Computed values

crystal, symmetry, system, method, m_Mn at the TS [μ_B]
TiSi2, #63, "vacancy-mediated migration of manganese, Ti-site substitution plus Ti vacancy, a < c < b cell convention", RPBE on r2SCAN geometries, 1.58